First-principles data

A Zn atom (neighbours O at 1.95, 1.95, 1.95 and 2.05 Å; nearest metal In at 2.92 Å) in amorphous mixed oxide of indium, gallium and zinc in the atomic proportions 5:1:3 (no defects, quench #1) was studied in LAK ΔSCF on r2SCAN geometries (remark: not checked against measurements; a learned potential made the glass), where its core-electron binding energy shift ΔCEBE of Zn 2p from the Zn mean in the defect-free film equals 0.15 eV.
A Zn atom (bonded to 1 H at 1.70 Å and 3 O at 1.94 to 2.12 Å; bonded to the added H; 0.4 Å into the amorphous InGaZn4O7 from the interface) at an O vacancy with added 2 H (charge +2; 1.2 Å into the amorphous Al2O3 from the interface) in a stack of a-Al2O3 on a-InGaZn4O7 was studied in PBEsol ΔSCF on HSE06 geometries (remark: atoms' shifts narrowly missed their lab check; one small model of the interface; includes a wider rearrangement of the stack), where its Zn 2p core-electron binding energy shift (ΔCEBE), zeroed at the interior average of the amorphous InGaZn4O7 film without the defect equals 1.06 eV, its initial-state Zn 2p CLS vs. the mean line of the defect-free a-InGaZn4O7 interior equals 1.17 eV and its Zn 2p final-state shift, referenced to the mean peak position in the interior of the pristine amorphous InGaZn4O7 equals -0.11 eV.
A Zn atom (neighbours O at 1.92, 1.94, 1.97 and 2.01 Å; nearest metal Zn at 2.72 Å) in amorphous InGaZnO4 (defect-free, quenched sample 3) was studied in LAK ΔSCF on r2SCAN geometries (remark: not checked against measurements; a learned potential made the glass), where its core-electron binding energy shift ΔCEBE of Zn 2p from the Zn mean in the defect-free film equals 0.21 eV.
A N–vacancy defect pair (N_O–V_O) in wurtzite ZnO (charge -1, atom: Zn with 1 N at 1.91 Å and 2 O at 2.02 Å, 1.8 Å from the defect) was studied in HSE06 ΔSCF on r2SCAN geometries (remark: such values missed their lab check, which had only other elements), where its E_B(Zn 2p) − E_B(Zn 2p, perfect crystal) equals -0.57 eV.